Within rSCAN, Al₄ZnAs₄S (R3m) is found to have a directionally averaged hole effective mass (harmonic mean) of 0.333 m_e. Ga₂Si₄O₁₁ (P1̄) was studied in r2SCAN+D3(BJ), where its CBM effective mass equals 0.50 m_e. Within MACE-MPA-0 (machine-learned potential), the calcium lithium platinum germanide Ca₂LiPt₄Ge₃ (P4̄m2) is found to have a minimum optical phonon frequency ω_min at the Γ point (imaginary modes negative) of 40.19 cm^-1. the hafnium cobalt germanide Hf₅Co₄Ge (P4/mmm) was studied in r2SCAN, where its density of electronic states g(E) within roughly 0.2 eV on either side of the Fermi level equals 0.488 states/eV per atom, its spin polarization P close to the Fermi level equals 19.59 % and its largest single-site spin moment (m_max) equals 1.276 μB. Within HSE06+D3, C₂H₂N₂O (Pnma) (at 4 GPa) is found to have a calculated smallest direct gap of 5.229 eV. Within PET-OMAD-S (machine-learned potential), the Ir-Rh-Zn compound IrRh₆Zn (P4/mmm) is found to have a B_0 of 255 GPa. the barium aluminum zirconium oxide BaAl₂ZrO₆ (P4/mmm) was studied in MACE-MPA-0 (machine-learned potential), where its minimum optical phonon frequency ω_min at the Γ point (imaginary modes negative) equals -215.3 cm^-1. Within PBEsol, Zn₃Mg₃S₂Se₄ (P3m1) (at 1 GPa) is found to have a directionally averaged hole effective mass (harmonic mean) of 0.397 m_e. TiCo2As2 (P-3m1) was studied in PBEsol, where its density of electronic states g(E) within roughly 0.2 eV on either side of the Fermi level equals 0.815 states/eV per atom. AuYOS (Cmme) (+2% biaxial strain in the (001) plane, other dimensions held) was studied in GLLB-SC, where its CBM effective mass equals 1.30 m_e. Within PBEsol, the Ti-Fe compound Ti₅Fe (C2/m) is found to have an average volume per atom of 15.1 Å3/atom. Within LDA, the Ti-Ru-Al compound TiRu₂Al₅ (Pmmm) is found to have a density of electronic states g(E) within roughly 0.2 eV on either side of the Fermi level of 0.347 states/eV per atom. Within vdW-DF3-opt1, TeOCl4 (I4/m) is found to have an arithmetic mean of the Voigt and Reuss shear moduli of 14.72 GPa, an aggregate Young's modulus Y (VRH) of 37.06 GPa and a Poisson's ratio ν_H in the Hill approximation of 0.259. Within r2SCAN, the scandium bismuth iron oxide ScBiFe₂O₆ (R3) (spins ferromagnetic) is found to have an average volume per atom of 11.8 Å3/atom. Cd₄SSe₂Te (Pmm2) (at 2 GPa) was studied in mBJ, where its directionally averaged hole effective mass (harmonic mean) equals 0.606 m_e. C15 Co₂Nb was studied in LDA, where its density of electronic states g(E) within roughly 0.2 eV on either side of the Fermi level equals 1.532 states/eV per atom.